First-principles data

Formula, System, Method, Remark, Result
"e + MnBr2 → Br + MnBr+ + 2e (dissociative ionization, gas phase)", -, CCSD(T)//ωB97X-D3(BJ), not checked against measurements, 0 K thermochemical threshold energy 11.70 eV
tetragonal-phase HfO2 with space group P42/nmc, "relaxed lattice, no epitaxial constraint", r²SCAN, the same calculation in r2SCAN+rVV10 missed its lab check, energy relative to the polar o-phase (Pca2_1) 82.7 meV per formula unit
parallel bilayer of PtSe2 on GaSe with its upper layer shifted 7/12 of the cell's long diagonal from AbbA AbC stacking, "sites lettered from the bottom, anions in capitals, strained to a common lattice, AbbA BcA is at 1/3", r2SCAN+rVV10, not checked against measurements, total energy with respect to AbbA BcA stacking 7.43 meV per unit cell; vertical separation between the closest atomic planes of neighboring layers 3.246 Å; potential step (top vacuum minus bottom vacuum) -116.8 mV
the aqueous half-reaction [MoOCl(OH)3(H2O)]⁻ + H⁺ + e⁻ ⇌ [MoCl(OH)4(H2O)]⁻, -, LC-ωPBE-D3(BJ)/SMD//B3LYP-D4 with no outer waters, the same calculation in ωB97M-V/SMD missed its lab check; the method's mean absolute error on like measurements is 0.44 V, standard-state reduction potential referenced to SHE -0.23 V
the gas-phase reaction Ag(OEt) → Ag + OEt, -, a collision-limit estimate on r2SCAN-D4//PBE0-D3(BJ), not checked against measurements, upper bound on log10(k∞/s⁻¹) at 200 °C -2.4; upper bound on log10(k∞/s⁻¹) at 300 °C 0.9; upper bound on log10(k∞/s⁻¹) at 400 °C 3.2
"amorphous multicomponent oxide with In, Ga and Zn cations in a mole ratio of 1:3:6", "O atom (of a hydroxyl; neighbours Ga at 1.99 Å (which has 4 O), Zn at 2.03 Å (4 O), Zn at 2.15 Å (4 O); H at 0.969 Å; 0.97 Å from the defect) at interstitial H (charge +1; as a hydroxyl; nearest metals Ga at 2.4 Å, Zn at 2.4 Å, Zn at 2.6 Å, Ga at 3.2 Å and Zn at 3.4 Å), broadening width 1 eV, energies corrected to reproduce the experimental peak in ZnO", r2SCAN with a full core hole, such values missed their lab check; a learned potential made the glass, X-ray absorption onset E_onset at the O K edge (0.25 Mb criterion) 533.89 eV; spectral centroid E_c of the oxygen K-edge absorption in the range 528 to 548 eV 539.41 eV; O K-edge NEXAFS peak position (1st of 3) 535.7 eV; position of the 2nd of 3 oxygen K-edge absorption peaks 539.3 eV; photon energy at the 3rd of 3 O K-edge absorption maxima 544.1 eV
gas-phase reaction Si(NHEt)(NMe2)3 → Si(NMe2)3 + NHEt, -, a collision-limit estimate on CCSD(T)//PBE0-D3(BJ), not checked against measurements, upper bound on log10(k∞/s⁻¹) at 200 °C -27.7; upper bound on log10(k∞/s⁻¹) at 300 °C -19.2; upper bound on log10(k∞/s⁻¹) at 400 °C -13.3
clean W(110) surface after uptake of 28.3 O atoms/nm², "removal of one surface atom as WO3(g), 0.85 nm² supercell", r2SCAN+rVV10, "not checked against measurements; a rebuilt layer, which a real surface needn't reach; an upper bound", "lowest removal energy found among the sites, with any ligands supplied by the surface 7.74 eV"